First-principles data

C13H9BF2N2O (Cc)
functional: r2SCAN+rVV10
O quadrupolar coupling magnitude: 8.07 MHz
highest ν_NQR(O): 2.42 MHz

ScHfSi2 (Amm2)
functional: DFT (r2SCAN)
Hf quadrupolar coupling magnitude: 265 MHz
highest ν_NQR(Hf): 54.4 MHz

Hf4BiSbAs2 (P-6m2)
functional: DFT (r2SCAN)
Sb quadrupolar coupling magnitude: 47.4 MHz
highest ν_NQR(Sb): 14.2 MHz
principal EFG component Vzz at the As site: 0.93 ×10²¹ V/m²
η of the EFG at As: 0.00
As quadrupolar coupling magnitude: 7.00 MHz
highest ν_NQR(As): 3.50 MHz

low-temperature orthorhombic NiLa2O4
functional: r2SCAN+U
Ni quadrupolar coupling magnitude: 39.8 MHz
highest ν_NQR(Ni): 19.9 MHz

InCsO2 (I-42d)
functional: DFT (r2SCAN)
In quadrupolar coupling magnitude: 107 MHz
highest ν_NQR(In): 17.8 MHz
principal EFG component Vzz at the O site: 8.28 ×10²¹ V/m²
η of the EFG at O: 0.35
O quadrupolar coupling magnitude: 5.13 MHz
highest ν_NQR(O): 1.50 MHz

ordered Ba1.5Ca0.5SbO3 (P-3m1)
functional: DFT (r2SCAN)
Sb quadrupolar coupling magnitude: 273 MHz
highest ν_NQR(Sb): 81.9 MHz
principal EFG component Vzz at the O site: 6.59 ×10²¹ V/m²
η of the EFG at O: 0.20
O quadrupolar coupling magnitude: 4.08 MHz
highest ν_NQR(O): 1.21 MHz

MoZrGe (Pnma)
functional: DFT (r2SCAN)
Mo quadrupolar coupling magnitude: 3.47 MHz
highest ν_NQR(Mo): 0.966 MHz
principal EFG component Vzz at the Ge site: -3.05 ×10²¹ V/m²
η of the EFG at Ge: 0.34
Ge quadrupolar coupling magnitude: 14.5 MHz
highest ν_NQR(Ge): 2.39 MHz

Cd2BaK2O4 (C2/m)
functional: DFT (r2SCAN)
Ba quadrupolar coupling magnitude: 69.9 MHz
highest ν_NQR(Ba): 39.4 MHz
principal EFG component Vzz at the Cd site: -22.3 ×10²¹ V/m²
η of the EFG at Cd: 0.26

Ca2AlTiO5 (Cc)
functional: r2SCAN+U
Ti quadrupolar coupling magnitude: 23.2 MHz
highest ν_NQR(Ti): 4.81 MHz

GaPtPdTi (I-4m2)
functional: DFT (r2SCAN)
Pd quadrupolar coupling magnitude: 43.3 MHz
highest ν_NQR(Pd): 13.0 MHz
principal EFG component Vzz at the Ga site: 3.48 ×10²¹ V/m²
η of the EFG at Ga: 0.00
Ga quadrupolar coupling magnitude: 14.4 MHz
highest ν_NQR(Ga): 7.19 MHz

InAuZr4N2 (P-6m2)
functional: DFT (r2SCAN)
N quadrupolar coupling magnitude: 0.234 MHz
highest ν_NQR(N): 0.176 MHz

In2BiSrO6 (R3)
functional: DFT (r2SCAN)
Bi quadrupolar coupling magnitude: 101 MHz
highest ν_NQR(Bi): 16.8 MHz

Cr2LaSi2C (P4/mmm)
functional: DFT (r2SCAN)
Cr quadrupolar coupling magnitude: 15.5 MHz
highest ν_NQR(Cr): 7.75 MHz
principal EFG component Vzz at the Si site: 2.66 ×10²¹ V/m²
η of the EFG at Si: 0.00
principal EFG component Vzz at the C site: 2.27 ×10²¹ V/m²
η of the EFG at C: 0.00

ZrCuCsTeSe2 (Cmcm)
functional: r2SCAN+rVV10
Cu quadrupolar coupling magnitude: 3.43 MHz
highest ν_NQR(Cu): 1.71 MHz
principal EFG component Vzz at the Zr site: 3.08 ×10²¹ V/m²
η of the EFG at Zr: 0.12
Zr quadrupolar coupling magnitude: 13.1 MHz
highest ν_NQR(Zr): 3.92 MHz

Ag2AlAsSe4 (I-4)
functional: r2SCAN+rVV10
As quadrupolar coupling magnitude: 5.75 MHz
highest ν_NQR(As): 2.88 MHz
principal EFG component Vzz at the Se site: 15.5 ×10²¹ V/m²
η of the EFG at Se: 0.79

SnNi2Ti2 (P4/mbm)
functional: DFT (r2SCAN)
Ni quadrupolar coupling magnitude: 11.3 MHz
highest ν_NQR(Ni): 5.66 MHz
principal EFG component Vzz at the Sn site: 11.7 ×10²¹ V/m²
η of the EFG at Sn: 0.00

ordered Ba0.5Sr0.5PdP (P-3m1)
functional: DFT (r2SCAN)
Sr quadrupolar coupling magnitude: 21.9 MHz
highest ν_NQR(Sr): 3.65 MHz
principal EFG component Vzz at the P site: -5.54 ×10²¹ V/m²
η of the EFG at P: 0.00

Ag2PdTi (P4mm)
functional: DFT (r2SCAN)
Pd quadrupolar coupling magnitude: 11.0 MHz
highest ν_NQR(Pd): 3.31 MHz

ZrCuNaS3 (Cmcm)
functional: DFT (r2SCAN)
Cu quadrupolar coupling magnitude: 3.19 MHz
highest ν_NQR(Cu): 1.71 MHz
principal EFG component Vzz at the Zr site: 4.02 ×10²¹ V/m²
η of the EFG at Zr: 0.05
Zr quadrupolar coupling magnitude: 17.1 MHz
highest ν_NQR(Zr): 5.13 MHz

ZnMg30SrO32 (P4/mmm)
functional: DFT (r2SCAN)
Zn quadrupolar coupling magnitude: 28.6 MHz
highest ν_NQR(Zn): 8.57 MHz

Mo4InSe8 (F-43m)
functional: DFT (r2SCAN)
Mo quadrupolar coupling magnitude: 1.31 MHz
highest ν_NQR(Mo): 0.372 MHz

Bi2MgCa2 (Ibam)
functional: r2SCAN+rVV10
Mg quadrupolar coupling magnitude: 2.57 MHz
highest ν_NQR(Mg): 0.713 MHz
principal EFG component Vzz at the Bi site: 19.5 ×10²¹ V/m²
η of the EFG at Bi: 0.53
Bi quadrupolar coupling magnitude: 199 MHz
highest ν_NQR(Bi): 32.3 MHz

Pu2CrNaN4 (Cmcm)
functional: DFT (r2SCAN)
Cr quadrupolar coupling magnitude: 28.8 MHz
highest ν_NQR(Cr): 14.9 MHz

CuAg2Br2Cl (Cmc21)
functional: r2SCAN+rVV10
Cl quadrupolar coupling magnitude: 9.39 MHz
highest ν_NQR(Cl): 4.85 MHz